* RbBi2F8 (C2/m): r2SCAN nearest neighbours (Bi–F) 2.27 Å, nearest neighbours (Rb–F) 2.93 Å